First-principles data

Compound & System & Theory & Al-I distance in the transition state (breaking bond) [Å] & Magnitude of the transition state's imaginary frequency (rigid slab) [cm-1] & Net Bader charge on the adsorbate in the transition state [e] & Zero-point correction to the forward barrier [eV] \\
\hline
AlI$_4$* → AlI$_3$* + I* step on a θ-CuAl$_2$(101) slab with mixed Al/Cu termination & - & rev-vdW-DF2 & 2.74 & 56 & -0.65 & -0.01 \\
AlI$_3$* → AlI$_2$* + I* on Al-precovered Al/Co-terminated CoAl(110) (14.3 Al/nm²) & lateral cell area: 0.91 nm² & rev-vdW-DF2 & 3.20 & 93 & -1.36 & -0.01 \\